Calculated properties

r²SCAN+rVV10 predicts that WTe2 in P-6m2, #187 ((0001) in-plane biaxial strain of -1.5%) has a relative change in the (0001) interplanar spacing of 1.054 %.